{"formula": "LaGaSb2", "sg": "C2221", "xc": "DFT (PBEsol)", "atomic volume [Å3/atom]": 27}
{"formula": "B2NP", "sg": "P3m1", "case": "Ge incorporated on the P sublattice, 1-in-9 replacement", "xc": "DFT (r2SCAN)", "calculated HOMO-LUMO energy gap ΔEHL [eV]": 0.000}
{"formula": "titanium nickel silicide TiNiSi4", "sg": "R-3m", "xc": "RPBE", "electronic density of states near the Fermi level (within about 0.2 eV) [states/eV per atom]": 0.361}
{"formula": "(11-20) GaAlPSb surface", "sg": "P3m1", "case": "slab thickness = 6.2 Å", "xc": "revPBE", "remark": "doubtful: it includes the strain energy of another functional's geometry", "surface formation energy [J/m2]": 0.4}
{"formula": "scandium indium nitride Sc5InN6", "sg": "P2/m", "case": "neutral antisite In on the Sc sublattice (site 2 of 3), 24 atoms per supercell, pure elements as reference", "xc": "DFT (PBE)", "formation energy [eV]": 4.8}
{"formula": "(010) ordered Sn0.5Ge0.5N surface", "sg": "Ima2", "case": "slab thickness = 3.8 Å", "xc": "DFT (r2SCAN)", "calculated Eg [eV]": 1.2}
{"formula": "BiSb3Te6", "case": "neutral antisite Sb on the Te sublattice (site 5 of 6) in a sheet, 20 atoms per supercell, pure elements as reference", "xc": "DFT-LDA", "formation energy [eV]": 1.0}
{"formula": "ordered Mg0.5Zn0.5Cl2", "sg": "C2/m", "case": "sheet, layer number N = 1", "xc": "PBEsol+D3(BJ)", "calculated smallest direct gap [eV]": 4.752}